Simulation summary

compound  space group  system  functional  remark  result
H-occupied O vacancy in amorphous In-Ga oxide with In:Ga = 3:1  -  Fermi level at the conduction-band minimum, relative to ½O2 and ½H2  r2SCAN  a learned potential made the glass; not checked against measurements  standard deviation over sites of the formation energy (charge +1) 0.35 eV
Ru(CH2CCH2)/Ru(0001) adsorption system  -  -  rev-vdW-DF2  -  net Bader charge on the adsorbate -0.41 e; work function change on adsorption (one adsorbate per 1.02 nm²) -0.77 eV; highest harmonic wavenumber of the adsorbate 3041 cm-1
polar orthorhombic Hf0.5Zr0.5O2 whose cation sites are 3.12% Gd and 3.12% Ga, with 1.56% of the O sites vacant to compensate  -  0 GPa, one Hf15Zr15GdGaO63 quasirandom supercell, spatially uniform +P to −P switching, tetragonal pathway  r²SCAN+rVV10  4f levels left out  volume per cation site (at the transition state) 33.66 Å³; calculated band gap (at the transition state) 4.21 eV
α-cristobalite SiO2(101) with 4.9 Cl per nm²  -  reaction Mo(CO)6 → Mo(CO)5* + CO, 1.63 nm² cell  r²SCAN+rVV10  -  Mo-Cl distance at the transition state (a bond that the reaction forms) 3.18 Å; Mo-C distance at the transition state (a bond that the reaction breaks) 3.18 Å; lower bound on the transition state's imaginary frequency 93 cm-1; zero-point correction to the transition-state energy (relative to the separated reactants) -0.04 eV
monoclinic HfO2  P21/c  substitutional Tc impurity at the Hf site, net magnetization 1 μB (q = -4), 0 μB (q = -5)  HISS  one charge is never the lowest (negative U); such values missed their lab check  relaxation energy (charge -4, from the geometry of charge -5) 0.93 eV; Huang Rhys factor (charge -4, from the geometry of charge -5) 24; effective phonon energy (charge -4, along the -4/-5 configuration coordinate) 32 meV; relaxation energy (charge -5, from the geometry of charge -4) 0.90 eV; Huang Rhys factor (charge -5, from the geometry of charge -4) 23; effective phonon energy (charge -5, along the -4/-5 configuration coordinate) 32 meV
IrTe2  C2/m  r2SCAN-relaxed structure, b < c < a  HSE06  -  product ρλ of resistivity and mean free path (constant mean free path, from the conductivity's mean over directions) 58.0 ×10⁻¹⁶ Ω m²
the aqueous conversion of [Sn(C6H4O2)(H2O)2] (distorted seesaw, singlet, ligand bound by 2 phenolic O) to [Sn(C6H4O2)(H2O)] (trigonal pyramidal, singlet, ligand bound by 2 phenolic O)  -  balanced by liquid water; ligand, in any protonation state: catecholate  ωB97M-V/SMD//B3LYP-D4 with no outer waters  not checked against measurements  standard Gibbs energy change at 25 °C -5.4 kJ/mol
H-terminated Si(001)-(2×1)  -  reaction AsH3(g) + H* → AsH2* + H2(g) (exchange with a surface group; the two bonds swap partners) at a surface Si atom, surface cell area 2.36 nm²  transition-state theory on HSE06-D3(BJ)//r²SCAN+rVV10  not checked against measurements  log10 of the rate of crossing the barrier in s⁻¹ (from the gas at 1 Torr, per free site, 400 °C) -10.3; log10 of the rate of crossing the barrier in s⁻¹ (from the gas at 1 Torr, per free site, 600 °C) -7.2; log10 of the rate of crossing the barrier in s⁻¹ (from the gas at 1 Torr, per free site, 800 °C) -5.2; log10 of the rate of crossing the barrier in s⁻¹ (from the gas at 1 Torr, per free site, 1000 °C) -3.8; log10 of the rate constant of crossing the barrier in s⁻¹ (from the adsorbed state, 400 °C) -2.9; log10 of the rate constant of crossing the barrier in s⁻¹ (from the adsorbed state, 600 °C) 0.5
gas-phase reaction Co(EtCp)2 → Co(cyclo[C(CH2)CHCHCHCH])(EtCp) + CH3  -  -  RPBE//PBE0-D3(BJ)  not checked against measurements; a ground state's spin is unsure  reaction enthalpy at 298 K 187.9 kJ/mol
zinc-blende AlAs  F-43m  interstitial Si, charge +2, no free-carrier scattering  PBEsol (partly with r²SCAN force constants) + T-matrix and Boltzmann transport  the same calculation in r2SCAN missed its lab check on dopants that give free carriers; the defect's scattering is probably a little low  threshold defect concentration (lowering the lattice thermal conductivity at 300 K by 10%) 3.4e+18 cm⁻³; threshold defect concentration (lowering the lattice thermal conductivity at 300 K by 50%) 5.2e+19 cm⁻³
amorphous phase of In-Ga-Zn-O with 4:2:3 cation stoichiometry  -  O atom (bonded to 2 In and 2 Ga; to 1 In and 3 Ga without the defect; 3.93 Å from the defect) at interstitial H (charge +1; as a hydroxyl; nearest metals Ga at 2.3 Å, Zn at 2.4 Å, Ga at 2.8 Å, In at 3.1 Å and Zn at 3.2 Å)  HSE06 on r²SCAN geometries  such values missed their lab check; a learned potential made the glass  quadrupole coupling C_Q of ¹⁷O -3.04 MHz
Al  Fm-3m  substitutional Si on the Al site at the (111) intrinsic stacking fault  r²SCAN (VASP)  -  Bader charge of Si (on the site nearest the fault plane) -1.5 e; shortest Si-Al distance (on the site nearest the fault plane) 2.800 Å; displacement of Si off its site (on the site nearest the fault plane) 0.02 Å; Bader charge of Si (far from the fault) -1.6 e; shortest Si-Al distance (far from the fault) 2.808 Å; displacement of Si off its site (far from the fault) 0.00 Å
gas-phase reaction TeO2F⁻ → TeOF + O⁻  -  -  ωB97M-V//ωB97X-D3(BJ)  not checked against measurements  dissociation energy at 0 K 5.31 eV
gas-phase reaction Zr(NEtMe)(OMe)3 → ZrH(OMe)3 + MeN=CHMe  -  -  r²SCAN-D4//PBE0-D3(BJ)  not checked against measurements  reaction enthalpy at 298 K 173.4 kJ/mol
TiP-type HfP  -  -  rev-vdW-DF2  not checked against measurements  harmonic free energy of formation at 200 °C (from solid Hf and black phosphorus) -1.307 eV/atom; harmonic free energy of formation at 300 °C (from solid Hf and black phosphorus) -1.302 eV/atom; harmonic free energy of formation at 400 °C (from solid Hf and black phosphorus) -1.296 eV/atom
the gas-phase dissociative ionization e⁻ + Pd(allyl)H → PdH + allyl⁺ + 2 e⁻  -  -  r²SCAN-D4//ωB97X-D3(BJ)  not checked against measurements  thermochemical threshold energy at 0 K 10.51 eV